{"formula": "InGa7Se7S", "sg": "P3m1", "case": "+2% isotropic strain within the (0001) plane", "xc": "rev-vdW-DF2", "remark": "doubtful: the gap is so narrow that the bands may be inverted", "electron effective mass m* [m_e]": 0.07}
{"formula": "K2MnCl4Br2", "sg": "I4/mmm", "case": "+2.4% uniaxial strain along [001]", "xc": "N12", "electron effective mass m* [m_e]": 0.90}
{"formula": "SrMg3SnN4", "sg": "Cm", "xc": "WC", "electron effective mass m* [m_e]": 0.15}
{"formula": "Ba2Si3O8", "sg": "P21", "case": "-1.5% isotropic strain within the (001) plane", "xc": "PBEsol+D3(BJ)", "remark": "doubtful: the cell isn't fully relaxed", "electron effective mass m* [m_e]": 0.44}
{"formula": "CHN5O3", "sg": "Cc", "case": "-2.4% strain along [001], no Poisson relaxation", "xc": "HSE06+D3", "remark": "doubtful", "electron effective mass m* [m_e]": 9.21}
{"formula": "Cu2ZnZrS4", "sg": "Pmn21", "xc": "HSE06 hybrid DFT", "remark": "doubtful", "electron effective mass m* [m_e]": 1.18}
{"formula": "Mg3Pb3Se2Te4", "sg": "P3m1", "xc": "TASK", "remark": "doubtful", "electron effective mass m* [m_e]": 0.69}
{"formula": "ZnSnBr6", "sg": "R-3", "xc": "BLYP", "electron effective mass m* [m_e]": 0.31}
{"formula": "Ba2ZnTeO6", "sg": "R-3m", "xc": "DFT (PBEsol)", "electron effective mass m* [m_e]": 0.35}
{"formula": "BAlN2", "sg": "Pca21", "xc": "DFT-LDA", "electron effective mass m* [m_e]": 0.67}
{"formula": "Rb2SiH6", "sg": "Fm-3m", "case": "-1% isotropic strain within the (111) plane", "xc": "vdW-DF2", "electron effective mass m* [m_e]": 0.44}
{"formula": "LiSc2NbO6", "sg": "R3", "xc": "TASK", "remark": "doubtful", "electron effective mass m* [m_e]": 2.63}
{"formula": "C5FeO5", "sg": "C2/c", "case": "-2% biaxial strain in the (001) plane", "xc": "r2SCAN+rVV10", "electron effective mass m* [m_e]": 3.87}
{"formula": "Mg2BeCd3Te6", "sg": "P3m1", "xc": "TASK", "electron effective mass m* [m_e]": 0.21}
{"formula": "ordered RbTe0.75Se0.25", "sg": "Pm", "xc": "TASK", "electron effective mass m* [m_e]": 1.56}
{"formula": "NaCl-type BaO", "case": "sheared by +4.5% between the [001] and [110] axes", "xc": "WC", "remark": "doubtful", "electron effective mass m* [m_e]": 0.50, "measured": "unstrained BaO (phase not stated): electron mass = 0.59 m_e (600 K, Hall mobility)"}